| compound | system | method | aluminum-27 nuclear quadrupole coupling eQV_zz/h [MHz] | EFG asymmetry (Vxx − Vyy)/Vzz | integrated spin magnetization in the atom's Voronoi volume [electrons] | local s-channel spin population (PAW-sphere projection) [electrons] | p-projected spin magnetization within the atom's PAW sphere [electrons] | atomic d spin population ρd (PAW sphere) [electrons] |
|---|---|---|---|---|---|---|---|---|
| α-alumina | silver-for-aluminum substitution (Ag_Al), charge -1, spin 1/2, about C1 symmetry, nucleus: Al with 6 O at 1.82 to 2.01 Å, 2.83 Å from the atom with the most spin | HSE06 | 1.99 | 0.83 | -0.002 | -0.001 | -0.001 | -0.001 |